Calculated properties

Formula, Space group, lab value, Theory, Result
Ti2PoO6, "C2, no. 5", -, hybrid DFT (HSE06), ε(0) 70
Rb4NaEr2(SeO3)F9, R3m, -, r2SCAN+rVV10, ρ_calc 5.05 g/cc; energy relative to competing phases 30 meV atom⁻¹
1T-PtS2, "P-3m1, no. 164", band gap = 0.95 eV (layer-type structure), r2SCAN+rVV10, calculated VBM–CBM gap 0.8 eV
Zn3TeS2, "Cc, no. 9", -, DFT (r2SCAN), ρ_calc 4.82 g/cc; energy relative to competing phases 42 meV atom⁻¹; crystal binding energy relative to isolated atoms 2.90 eV/atom
SrMgZnN2 (strontium magnesium zinc nitride), "P-3m1, no. 164", -, hybrid DFT (HSE06), calculated lowest direct bandgap 2.06 eV
Ca2Zr3O8 (calcium zirconium oxide), "C2/m, no. 12", -, hybrid DFT (HSE06), calculated lowest direct bandgap 5.51 eV; calculated band gap with SOC 5.40 eV
CaNiO2 (calcium nickel oxide), "R-3m, no. 166", -, r2SCAN+U, formation energy per atom -2.2 eV/atom
V3Ru5CuGe (vanadium ruthenium copper germanide), "Cm, no. 8", -, DFT (r2SCAN), modulus of rigidity (G) 112 GPa; elastic modulus 294 GPa
Sr8Ti8N15 (strontium titanium nitride), "P-4m2, no. 115", -, DFT (r2SCAN), total magnetic moment per atom 0.0 μ_B/atom
YTaRhIrSb2(001) slab, "I212121, no. 24", -, DFT (r2SCAN), ionization energy 3.7 eV
K3BaMn6Ga2As8, "P-3m1, no. 164", -, DFT (r2SCAN), cell volume per atom 24 Å3/atom
stannite Ag2CdGeSe4, -, -, HSEsol, total magnetic moment per atom 0.0 μ_B/atom